Simulation summary

| compound | system | functional | remark | result |
|---|---|---|---|---|
| the reaction Al(CH3)3* → Al(CH3)2* + CH3* on Rh(211) precovered with 5.6 Cl per nm² | 1.07 nm² cell | harmonic transition-state theory on optB88-vdW//rev-vdW-DF2 | the same calculation in rev-vdW-DF2 missed its lab check on clean surfaces' barriers; a bond is so stretched that an adsorbate may be little more than its pieces; an adsorbed state may be short-lived; it may split as it lands; the saddle has no imaginary mode on a rigid slab; the layer rearranges into a higher form than its reference, and a lower one may exist; may be too fast, as any rise to the separated fragments isn't counted | 200 °C forward rate constant, log10(k/s⁻¹) 12.0; 300 °C forward rate constant, log10(k/s⁻¹) 12.1; 400 °C forward rate constant, log10(k/s⁻¹) 12.2 |
| reaction MoO2(acac)2* → MoO2(CH3C(O)CC(CH3)O)(acac)* + H* on Mo(110) precovered with 1.7 acac per nm² | 1.75 nm² cell, acac: acetylacetonate | harmonic transition-state theory on r2SCAN+rVV10//rev-vdW-DF2 | the same calculation in rev-vdW-DF2 missed its lab check on clean surfaces' barriers; the barrier may be too high, as the path starts above the reactants' lowest state; the layer rearranges into a higher form than its reference, and a lower one may exist; the search may have missed a lower arrangement of the layer; may be too fast, as any rise to the separated fragments isn't counted | 200 °C forward rate constant, log10(k/s⁻¹) 5.9; 300 °C forward rate constant, log10(k/s⁻¹) 7.3; 400 °C forward rate constant, log10(k/s⁻¹) 8.2; log10 of the probability of reaction per impinging gas molecule at 300 °C, provided the layer does not block it 0.0 |
| *CHNH2 → *CNH2 + *H on the Al/Ru-terminated RuAl(110) facet | - | harmonic transition-state theory on rev-vdW-DF2 | this method missed its lab check on barriers | 200 °C forward rate constant, log10(k/s⁻¹) 10.3; 300 °C forward rate constant, log10(k/s⁻¹) 10.8; 400 °C forward rate constant, log10(k/s⁻¹) 11.2; log10 of the reverse reaction rate per site in s⁻¹ at unit coverages and 300 °C 2.3 |
| N2O* dissociation to N2* + O* on Cl/Ru(0001) with 5.9 Cl atoms/nm² | surface cell area 1.02 nm² | harmonic transition-state theory on RPBE//rev-vdW-DF2 | the saddle is mainly another motion than the bond's breaking | 200 °C forward rate constant, log10(k/s⁻¹) 1.3; 300 °C forward rate constant, log10(k/s⁻¹) 3.2; 400 °C forward rate constant, log10(k/s⁻¹) 4.5; log10 of the reverse reaction rate per site in s⁻¹ at unit coverages and 300 °C -19.0; log10 of the probability of reaction per impinging gas molecule at 300 °C, provided the layer does not block it -11.1 |
| elementary step Ir(hfac)(CO)2* → Ir(hfac)(CO)* + CO* on Al-precovered Ir(211) (4.4 Al/nm²) | 1.82 nm² cell, hfac: hexafluoroacetylacetonate | harmonic transition-state theory on RPBE//rev-vdW-DF2 | it may split as it lands; may be too fast, as any rise to the separated fragments isn't counted | 200 °C forward rate constant, log10(k/s⁻¹) 9.8; 300 °C forward rate constant, log10(k/s⁻¹) 10.4; 400 °C forward rate constant, log10(k/s⁻¹) 10.8 |
| reaction Al(hfac)I* → AlI* + hfac* on Al/Cu-terminated η2-CuAl(001) (axes b < c < a) | hfac: hexafluoroacetylacetonate | harmonic transition-state theory on r2SCAN+rVV10//rev-vdW-DF2 | the same calculation in rev-vdW-DF2 missed its lab check on barriers; the barrier may be too low, as DFT didn't follow the whole path | 200 °C forward rate constant, log10(k/s⁻¹) -7.3; 300 °C forward rate constant, log10(k/s⁻¹) -3.6; 400 °C forward rate constant, log10(k/s⁻¹) -1.1; log10 of the reverse reaction rate per site in s⁻¹ at unit coverages and 300 °C 5.9 |
| reaction HfH(cyclo[CCHCHCHCH])Cp(NH)Cl* → HfHCp(NH)Cl* + cyclo[CCHCHCHCH]* on Hf/N-terminated HfN(100) | - | harmonic transition-state theory on rev-vdW-DF2 | this method missed its lab check on barriers; the saddle has no imaginary mode on a rigid slab | 200 °C forward rate constant, log10(k/s⁻¹) -5.8; 300 °C forward rate constant, log10(k/s⁻¹) -2.6; 400 °C forward rate constant, log10(k/s⁻¹) -0.3; log10 of the reverse reaction rate per site in s⁻¹ at unit coverages and 300 °C 2.0 |
| the reaction CO* → C* + O* on Ni/Si-terminated NiSi(111) precovered with 8.6 CO per nm² | 1.16 nm² cell | harmonic transition-state theory on r2SCAN+rVV10//rev-vdW-DF2 | the same calculation in rev-vdW-DF2 missed its lab check on clean surfaces' barriers; the layer rearranges into a higher form than its reference, and a lower one may exist; the barrier may be far too high, as the path may not begin at the reactant's lowest pose; the surface itself rearranges | 200 °C forward rate constant, log10(k/s⁻¹) -1.7; 300 °C forward rate constant, log10(k/s⁻¹) 0.8; 400 °C forward rate constant, log10(k/s⁻¹) 2.5 |
| N(CH3)2(a) → CH3NCH2(a) + H(a) on the Al-terminated (10-11) face of Ni2Al3 | - | harmonic transition-state theory on optB88-vdW//rev-vdW-DF2 | the same calculation in rev-vdW-DF2 missed its lab check on barriers; the barrier may be too low, as DFT didn't follow the whole path | 200 °C forward rate constant, log10(k/s⁻¹) 3.8; 300 °C forward rate constant, log10(k/s⁻¹) 5.5; 400 °C forward rate constant, log10(k/s⁻¹) 6.7; log10 of the reverse reaction rate per site in s⁻¹ at unit coverages and 300 °C 2.0 |
| the reaction Al(C2H5)3Cl* + ZrCpCl2* → Zr(C2H5)CpCl2* + Al(C2H5)2Cl* on Al-terminated D023-ZrAl3(110) | - | harmonic transition-state theory on optB88-vdW//rev-vdW-DF2 | the same calculation in rev-vdW-DF2 missed its lab check on barriers; further bonds break past the saddle | log10 of the forward rate constant in s⁻¹ at 200 °C, per site at unit coverages -2.6; log10 of the forward rate constant in s⁻¹ at 300 °C, per site at unit coverages -0.1; log10 of the forward rate constant in s⁻¹ at 400 °C, per site at unit coverages 1.6 |
| the reaction Al(acac)(CH3)2* → Al(CH3)2* + acac* on Al/Cu-terminated θ-CuAl2(101) | acac: acetylacetonate | harmonic transition-state theory on rev-vdW-DF2 | this method missed its lab check on barriers; the barrier may be far too high, as the path may not begin at the reactant's lowest pose; DFT didn't follow the whole path | 200 °C forward rate constant, log10(k/s⁻¹) 6.2; 300 °C forward rate constant, log10(k/s⁻¹) 7.6; 400 °C forward rate constant, log10(k/s⁻¹) 8.6; log10 of the reverse reaction rate per site in s⁻¹ at unit coverages and 300 °C 7.7; log10 of the reactive sticking coefficient at 300 °C -2.5 |
| bond scission of adsorbed CH3CNH that gives CH2CNH* and H* on platinum (111) | - | harmonic transition-state theory on optB88-vdW//rev-vdW-DF2 | the same calculation in rev-vdW-DF2 missed its lab check on barriers | 200 °C forward rate constant, log10(k/s⁻¹) -1.2; 300 °C forward rate constant, log10(k/s⁻¹) 1.1; 400 °C forward rate constant, log10(k/s⁻¹) 2.8; log10 of the reverse reaction rate per site in s⁻¹ at unit coverages and 300 °C 6.4 |
| CHCHNH2(a) → CHCHNH(a) + H(a) on the Al-terminated (100) face of NiAl | - | harmonic transition-state theory on r2SCAN+rVV10//rev-vdW-DF2 | the same calculation in rev-vdW-DF2 missed its lab check on barriers | 200 °C forward rate constant, log10(k/s⁻¹) 1.3; 300 °C forward rate constant, log10(k/s⁻¹) 3.5; 400 °C forward rate constant, log10(k/s⁻¹) 5.1; log10 of the reverse reaction rate per site in s⁻¹ at unit coverages and 300 °C -2.4 |